First-principles data

HSE06 on r2SCAN geometries predicts that an O atom (bonded to 1 Ga and 3 Zn; 3.68 Å from the defect) at an O vacancy (charge +2; the missing O was bonded to 2 Ga and 2 Zn; nearest metals Ga at 1.8 Å, Ga at 2.0 Å, Zn at 2.1 Å, Zn at 2.6 Å and Zn at 3.4 Å) in a-GaZnO (Ga:Zn = 1:1) (remark: such values missed their lab check; a learned potential made the glass) has an electric quadrupole coupling constant C_Q of the O-17 nucleus of -3.36 MHz. LAK on r2SCAN geometries gives an O atom (bonded to 2 In and 1 Ga; to 3 In without the defect; 2.90 Å from the defect) at interstitial H (charge -1; as a hydroxyl; nearest metals Ga at 2.4 Å, In at 2.5 Å, In at 2.6 Å, In at 2.6 Å and In at 2.9 Å) in a-InGaO (In:Ga = 2:1) (remark: such values missed their lab check; a learned potential made the glass; it may ionize in a larger cell; metals trap two of the electrons, and in HSE06 such forms are almost never as stable as charge +1) an electric quadrupole coupling constant C_Q of the O-17 nucleus of 4.95 MHz. LAK on r2SCAN geometries gives an In atom (bonded to 6 O; 3.44 Å from the defect) at interstitial H (charge +1; as a hydroxyl; nearest metals Ga at 2.3 Å, In at 2.7 Å, In at 2.7 Å, In at 2.9 Å and In at 2.9 Å) in amorphous mixed oxide of indium, gallium and zinc in the atomic proportions 3:1:2 (remark: such values missed their lab check, which had only other elements; a learned potential made the glass; includes a lasting rearrangement of the glass) an indium-115 quadrupolar coupling C_Q of -185 MHz. DFT-r2SCAN gives substitutional P on the S site at the S-core 30° Shockley partial in zinc(II) sulfide [F-43m] (Burgers vector 1/6⟨112⟩, line along ⟨110⟩, glide plane (111), core structure: glide set, unreconstructed, one defect per 15.2 Å of line) (remark: this method missed its lab check in Si; includes the potential of a charged line, which depends on the cell) a dislocation binding energy with the Fermi level at the middle of the band gap, positive if attractive, defect charge -1 in the bulk and +1 at the dislocation core of 0.68 eV, a defect–dislocation interaction energy at defect charge q = +1, with attraction counted as positive of 2.96 eV and a defect–dislocation interaction energy at defect charge q = -1, with attraction counted as positive of -0.29 eV. DFT-PBEsol predicts that the band of the bend of OH bonded to Hf and Si (one mode per cell) at the reacting site after the step O-HfCl3* + H → O-HfCl2* + HCl (earlier: HfCl4 binds at O-H and loses Cl as HCl) on (101) surface of α-cristobalite SiO2 with 4.9 Q³ silanols/nm² (simulation cell of 1.6 nm²) (remark: such values missed their lab check in r2SCAN+rVV10; the product may have lower forms) has a harmonic normal-mode frequency of 1079 cm-1. r2SCAN on HSE06 geometries predicts that a defect pair of a substitutional Bi dopant and a substitutional Pt dopant in c-silicon (charge 0, spin 1/2, about Cs symmetry, nucleus: Si with 3 Si at 2.32 to 2.35 Å and 1 Pt at 2.33 Å, 2.33 Å from the atom with the most spin) (remark: the ground state is unsure) has a spin density integrated over the atom's Voronoi cell of 0.059 electrons. HSE06 on r2SCAN geometries gives an O atom (bonded to 2 In and 1 Zn at 1.86 to 2.09 Å) in amorphous In-Zn oxide (In:Zn = 2:1) (defect-free, quenched sample 7) (remark: such values missed their lab check; a learned potential made the glass) an electric quadrupole coupling constant C_Q of the O-17 nucleus of 4.99 MHz. DFT-r2SCAN gives F-43m GaSb with [Si_Sb] = 1.1×10²¹ cm⁻³ (6.25% of Sb sites) (ordered neutral dopants, r2SCAN+rVV10 lattice parameters of the pristine host, spin-orbit coupling neglected) (remark: not checked against measurements) a dopant scattering strength for holes 0.32 eV from the band edge at scattering vector 0.73 Å⁻¹, as rms matrix element times cell volume of 16 eV Å³. r2SCAN+rVV10 predicts that the band of the scissor of BH2 bonded to two Ge (one mode per cell) at the reacting site after the step BH3(g) → BH2* + H* (at the two atoms of one dimer (bare Ge and bare Ge)) on pristine Ge(001)(2×1) (simulation cell of 2.6 nm²) (remark: other bonds also changed, which the equation doesn't show; the product may have lower forms) has a harmonic normal-mode frequency of 1070 cm-1 and a harmonic vibrational frequency upon H-to-D isotopic substitution of 803 cm-1. PBEsol on r2SCAN geometries predicts that Ag substituted at the Ti position in non-crystalline TiB2 (mean of the per-site values) (remark: not checked against measurements; a learned potential made the glass; some hops differ from the host atom's; sites were chosen for an easy hop of the host's atom) has an Eb(solute–V_Ti), neighbouring pair, positive for attraction of 0.14 eV and a vacancy-hop activation energy relative to Ti self-diffusion (migration barrier difference minus binding energy) of -1.12 eV. harmonic transition-state theory on optB88-vdW//rev-vdW-DF2 gives CH3CH2OH* → CH2CH2OH* + H* on Ru(0001) with 1.3 1,5-cyclooctadiene molecules per nm² preadsorbed (1.59 nm² cell, cod: 1,5-cyclooctadiene) (remark: the same calculation in rev-vdW-DF2 missed its lab check on clean surfaces' barriers; any barrier to entering the layer is left out) a log10 of the reactive sticking coefficient at 300 °C, neglecting site blocking by the layer of -4.2. ωB97X-D3(BJ) predicts that gaseous Zr(NHtBu)(OMe)3⁻ (doublet, anion of: (tert-butylamido)trimethoxozirconium) (remark: the ion is at best metastable) has a ZPE correction of 7.071 eV.